With RPBE ΔSCF on r2SCAN+rVV10 geometries, we obtain for a surface Ru atom (bonded to H and 9 Ru; level with the adsorbate-free surface's top heavy atom; one of 3 alike) beside reacted HI (split into I (on Ru) and H (on Ru)) on pristine ruthenium (0001) substrate (coverage 0.99 per nm²) (remark: its lab check passed, but had no case like this; other products may be lower) a Ru 3d5/2 core-level binding energy relative to E_F (calibrated against one experimental peak) of 279.71 eV and a Ru 3d5/2 core-level shift with respect to the substrate line of -0.28 eV.